Computed values

With r2SCAN, we obtain for sigma-5 (210)[001] symmetric tilt grain boundary in fcc Cu with Au impurity (Cu-site substitution, d = 2.6 Å from the GB plane, GB area per solute 0.86 nm²) (remark: this method missed its lab check) an energy change on moving the solute from a substitutional site in bulk Cu to the segregation site of -0.06 eV.

Calculations on the reaction IrCl(CO)3* → Ir(CO)3* + Cl* on Si-terminated IrSi(011) (axes b < a < c) with harmonic transition-state theory on rev-vdW-DF2 (remark: this method missed its lab check on barriers; it probably has a faster way to split) yield a log10 k_fwd (s⁻¹) at 200 °C of 8.2, a log10 k_fwd (s⁻¹) at 300 °C of 8.8, a log10 k_fwd (s⁻¹) at 400 °C of 9.1, a base-10 logarithm of the per-site reverse rate constant in s⁻¹ at 300 °C and unit coverages of 1.9 and a log10 γ at 300 °C, γ = reaction probability per gas-surface collision of 0.0.

With HSE06 ΔSCF, we obtain for an O atom (bonded to 3 Hf at 2.04 to 2.12 Å; 5.7 Å into the orthorhombic HfO2 from the interface) in a stack of o-phase HfO2(100) on an amorphous SiO2 layer (remark: atoms' shifts narrowly missed their lab check; one small model of the interface) an O 1s XPS chemical shift referenced to the mean line in the interior of the orthorhombic HfO2 of -0.08 eV.

With optB88-vdW//r²SCAN+rVV10, we obtain for the reaction O-H* + PH2(tBu) → O-PH(tBu)* + H2 (PH2(tBu) = (tert-butyl)phosphine) on a-HfO2 (6.7 OH/nm²) (1.19 nm² of surface per supercell) (remark: not checked against measurements; one patch of a glass that a learned potential made) a net reaction energy with reactants and products at infinite separation and the surface annealed of -0.64 eV.

With scalar-relativistic MP2, we obtain for an isolated pair of neutral Na and Ru atoms (lowest electronic state found, relative to the separate atoms) (remark: not checked against measurements) an interaction potential at an internuclear distance of 0.6 Å of 524.8 eV, an interaction potential at an internuclear distance of 0.7 Å of 311.8 eV, an interaction potential at an internuclear distance of 0.8 Å of 195.8 eV, an interaction potential at an internuclear distance of 0.9 Å of 127.4 eV, an interaction potential at an internuclear distance of 1 Å of 82.30 eV and an interaction potential at an internuclear distance of 1.1 Å of 53.20 eV.

With PBE0-D3(BJ) on r²SCAN+rVV10 geometries, we obtain for one HF molecule in amorphous SiO2 of low density (at one cell's lowest site, centred 2.49 Å from the nearest atom of the undisturbed glass, closest contact H to O 1.59 Å) (remark: not checked against measurements; the glass is a bond-switching model) a solution energy (relative to the free gas, negative if bound) of -0.41 eV.

Calculations on the band of the bend of SiH bonded to three Si (4 modes per cell) at the reacting site before the step Si2H5* → SiH* + SiH4(g) (at two bonded surface atoms (Si-Si2H5 and Si-H)) on otherwise H-saturated Si(110) surface (computational cell 1.3 nm² in area) with r²SCAN+rVV10 yield a lowest harmonic frequency in the band of 609 cm-1 and a position of the band's highest-lying mode in the harmonic approximation of 640 cm-1.

With DD-PBE0 + transition-state theory with r²SCAN prefactors, we obtain for H_O (one H on an O site) in amorphous In-Ga-Zn oxide with In:Ga:Zn = 4:1:1 (averaged across sites) (remark: a learned potential made the glass; not checked against measurements; in r2SCAN it would probably ionise first at some sites) a log10 of the jump rate in Hz at 100 °C, lowest-barrier H hop between metal neighbours, charge state +1 of -8.1, a log10 of the jump rate in Hz at 250 °C, lowest-barrier H hop between metal neighbours, charge state +1 of -1.9 and a log10 of the jump rate in Hz at 400 °C, lowest-barrier H hop between metal neighbours, charge state +1 of 1.5.

With ωB97M-V/SMD//B3LYP-D4, we obtain for the aqueous cleavage of the Ga-O bond of [Ga(OH)3-OSi(OH)3]⁻ (a cluster model of a silicate of Ga) by HF2⁻ (3 further explicit waters, etchant at 1 mol/L, a path on which the metal first binds the new group) (remark: this method missed its lab check; continuum solvation is poor at so high a charge; includes the metal's uptake of water; the metal may hold too few waters; forms with a further bridge, which can be much lower, were left out) a ΔE_el(separated reactants → reactant complex) of -84.4 kJ mol⁻¹, an electronic energy of TS1 (Ga–F bond formation and H transfer) relative to the separated reactants of -56.7 kJ mol⁻¹, an electronic energy of the 1st intermediate (target bond intact, non-water ligand added to the metal) minus the sum of the electronic energies of the isolated reactants of -97.6 kJ mol⁻¹, a second-transition-state electronic energy ΔE measured from the isolated reactants (Ga–F bond making) of -79.6 kJ mol⁻¹, an electronic energy of the second intermediate (bond intact, new non-water ligand on the metal) relative to separated reactants of -91.0 kJ mol⁻¹ and a third-step (Ga–O bond scission) transition-state electronic energy relative to the reactants at infinite separation of -46.2 kJ mol⁻¹.

With HSE06 + Boltzmann transport with a constant mean free path, we obtain for Heusler LuCu2In (r²SCAN geometry) (remark: not checked against measurements) an orbital contribution to the transverse MR ratio (3-axis avg., B·λ = 100 T·nm) of 1.7 %, an orbital contribution to the transverse MR ratio (3-axis avg., B·λ = 1000 T·nm) of 50 %, a longitudinal Lorentz-force magnetoresistance Δρ/ρ_0 (three-axis mean, B × mean free path = 100 T nm) of 1.1 % and a longitudinal Lorentz-force magnetoresistance Δρ/ρ_0 (three-axis mean, B × mean free path = 1000 T nm) of 18 %.

Calculations on the band of the antisymmetric Ru-S stretch of S bonded to C and three Ru (one mode per cell) at the reacting site after the step EtSH → SEt* + H* (EtSH dissociates at a bond to H) on clean Ru(0001) surface (computational cell 1.0 nm² in area) with r²SCAN+rVV10 (remark: the product may have lower forms) yield a mean internuclear distance r of the bonds taking part in the stretch of 2.292 Å, a k_∥ (Cartesian, interatomic, along the bond) of 7.9 eV/Å² and a weight of the assigned motion in the band of 71 %.

With HSE06 on r²SCAN geometries, we obtain for an In atom (bonded to 5 O; 3.98 Å from the defect) at an O vacancy holding one H (charge -1; as H on metal; the missing O was bonded to 2 Ga and 1 Zn; nearest metals Zn at 1.5 Å, Ga at 1.7 Å, Ga at 2.1 Å, In at 3.3 Å and In at 3.8 Å) in amorphous InGaZnO4 of low density (5.24 g/cm³) (remark: such values missed their lab check, which had only other elements; a learned potential made the glass; metals trap two of the electrons, and in HSE06 such forms are almost never as stable as charge +1) a nuclear quadrupole interaction constant C_Q(¹¹⁵In) of -266 MHz.